Computed values

[Boltzmann equation in PET-OMat, on a structure that the potential relaxed and DFT didn't] Pt2VO6 (space group P4_2/mnm), temperature: 300: average phonon linewidth-to-frequency ratio at 300 K from the Boltzmann transport equation with a machine-learned interatomic potential = 0.63 %, off-diagonal fraction κOD/κL at 300 K (phonon Boltzmann transport, MLFF) = 0.74 %, τ_4ph⁻¹/τ_tot⁻¹ for heat-carrying phonons at T = 300 K (machine-learned potential, Boltzmann equation) = 10.4 %, Λ at κ_cum/κL = 0.5 (MLP-based phonon BTE, 300 K) = 96.3 nm
[Boltzmann equation in PET-MAD, on a structure that the potential relaxed and DFT didn't] AgCdSI (space group Pna2_1), temperature: 300: average phonon linewidth-to-frequency ratio at 300 K from the Boltzmann transport equation with a machine-learned interatomic potential = 32.70 %